First-principles data

Formula  Case  Functional  Remark  Result
hydroxylated α-cristobalite SiO2(101) (single silanols, 4.9 OH/nm²)  band of the symmetric C-H stretch of CH3 bonded to C (one mode per cell) at the reacting site after the step O-H* + Ru(EtCp)(dmpd) → O-Ru(EtCp)* + Hdmpd (dmpd = 2,4-dimethylpentadienyl), 1.6 nm² cell  r2SCAN+rVV10  the product may have lower forms  d_avg of the bonds involved in the stretching mode 1.093 Å; longitudinal interatomic force constant (Cartesian IFC) of the bond 29.9 eV/Å²
clean, 2×1-reconstructed (001) face of silicon  band of the symmetric Si-Cl stretch of Cl bonded to Si (one mode per cell) at the reacting site after the step SiH2Cl2(g) → SiHCl2* + H* (at neighbouring atoms of two dimers in one row (bare Ge and bare Ge)), 2.4 nm² cell  rev-vdW-DF2  the product may have lower forms  d_avg of the bonds involved in the stretching mode 2.075 Å